Simulation summary

Q: What does HSEsol give for monoclinic YCuAg (C2/m, monoclinic)?
A: The theoretical band gap is 0.00 eV.

Task: estimate the DFT (PBEsol) result for NaCl-type AgI.
Answer: Poisson's ratio (Hill average) 0.365, longitudinal speed of sound in a polycrystal 3.004 km/s, transverse speed of sound in a polycrystal 1.385 km/s and elastic Debye temperature 155.2 K
Experimentally, AgI (B3, F-43m) has a transverse speed of sound of 0.86 km/s (polycrystal). Experimentally, AgI (phase not stated) has a longitudinal speed of sound of 2.29 km/s (298 K) and a Debye temperature of 135 K (300 K). Experimentally, AgI (wurtzite, P63mc) has a Poisson's ratio of 0.413 (298 K, Hill average of measured single-crystal constants, ultrasonic pulse).

Q: What does DFT (r2SCAN) give for tetragonal Ti$_{2}$Te (I4/mmm, tetragonal)?
A: The volume is 18.2 Å³/atom.

Task: estimate the hybrid DFT (HSE06) result for MoNb5N6 (P-6m2) (remark: doubtful: it includes the strain energy of another functional's geometry).
Answer: energy of formation -1.05 eV/atom

Q: What does SOGGA give for trigonal Hg$_{2}$ZnSe$_{3}$ (P3m1, trigonal) (at p = 2 GPa) (remark: without LO-TO splitting)?
A: The top optical phonon is 227 cm-1.

Task: estimate the DFT (PBEsol) result for rhombohedral Al$_{4}$BAs$_{5}$ (R3m, rhombohedral).
Answer: energy of formation -0.22 eV/atom

Q: What does SevenNet-l3i5 (machine-learned potential) give for tetragonal IrPt$_{4}$ (I4/m, tetragonal)?
A: The bulk modulus is 272 GPa.

Q: What does PET-OMAD-S (machine-learned potential) give for orthorhombic ordered InTe$_{0.5}$S$_{0.5}$ (Pmn2$_{1}$, orthorhombic) (uniaxial strain ε = -1.2% along [001])?
A: The volume is 27.6 Å³/atom.

Q: What does PBEsol+DMFT give for orthorhombic VPd$_{3}$ (Fmmm, orthorhombic)?
A: The largest lasting moment of a d shell in the paramagnet is 1.081 μB, the largest instantaneous moment of a d shell is 2.212 μB and the mass enhancement of the quasiparticles is 1.842.

Q: What does DFT-LDA give for cubic MoSi (Pm$\bar{3}$m, cubic) (remark: without LO-TO splitting)?
A: The top optical phonon is 291 cm-1.

Q: What does TPSS give for tetragonal CsTl$_{2}$NbSe$_{4}$ (I$\bar{4}$2m, tetragonal) (lattice fixed to that of RbTl$_{2}$NbSe$_{4}$)?
A: The theoretical band gap is 2.10 eV.

Q: What does SOGGA give for tetragonal TiCo$_{4}$Ge$_{3}$ (I4/mmm, tetragonal)?
A: The density of states within about 0.2 eV of the Fermi level is 0.914 states/eV per atom, the spin polarisation near the Fermi level is -49.13 % and the largest spin moment on one atom is 0.655 μB.

Q: What does DFT (r2SCAN) give for orthorhombic Y$_{3}$SbSe$_{2}$ (Immm, orthorhombic) (lattice fixed to that of Y$_{3}$SbTe$_{2}$)?
A: The density of states within about 0.2 eV of the Fermi level is 0.514 states/eV per atom.

Task: estimate the TM result for Y2Pt3CuAl2 (P3m1).
Answer: density of states within about 0.2 eV of the Fermi level 0.532 states/eV per atom

Task: estimate the hybrid DFT (HSE06) result for triclinic ordered Y$_{2}$Se$_{2.5}$S$_{0.5}$ (P$\bar{1}$, triclinic) (remark: doubtful: it includes the strain energy of another functional's geometry).
Answer: energy of formation -2.16 eV/atom

Task: estimate the hybrid DFT (HSE06) result for BaSb2O6 (P4/mmm) (+2% biaxial strain in the (001) plane) (remark: doubtful).
Answer: theoretical smallest direct gap 0.902 eV

Task: estimate the r2SCAN+SOC result for tetragonal Mg$_{2}$HfZr$_{3}$In$_{6}$ (I4mm, tetragonal) (at p = 4.5 GPa).
Answer: volume 20.9 Å³/atom

Task: estimate the SevenNet-0 (machine-learned potential) result for InAl2NAs2 (I-4m2) (+1% biaxial strain in the (001) plane).
Answer: energy relative to the unstrained cell 0.922 meV/atom and mean in-plane stress, positive in tension 0.808 GPa

Q: What does SG4 give for trigonal FrK$_{2}$F$_{3}$ (P$\bar{3}$m1, trigonal) (remark: without LO-TO splitting)?
A: The top optical phonon is 262 cm-1.

Q: What does HISS give for hexagonal Ni$_{3}$Al$_{2}$Bi (P$\bar{6}$m2, hexagonal)?
A: The lowest optical phonon at the zone centre (negative if imaginary) is 104.4 cm⁻¹.

Q: What does SOGGA give for LiTiPdGa (F-43m)?
A: The volume is 13.8 Å³/atom.

Task: estimate the DFT (PBEsol) result for tetragonal ScPt$_{2}$Zn (I4/mmm, tetragonal) (uniaxial strain ε = -0.75% along [100]).
Answer: density of states within about 0.2 eV of the Fermi level 0.288 states/eV per atom, mean Fermi velocity 7.443 10⁵ m/s, energy relative to the unstrained cell 0.393 meV/atom and uniaxial stress, positive in tension -1.000 GPa

Task: estimate the DFT (PBEsol) result for orthorhombic SrCaMgBiSb (Cmc2$_{1}$, orthorhombic).
Answer: volume 31.2 Å³/atom

Q: What does mBEEF give for rhombohedral MgRhF$_{6}$ (R$\bar{3}$, rhombohedral)?
A: The theoretical band gap is 0.41 eV.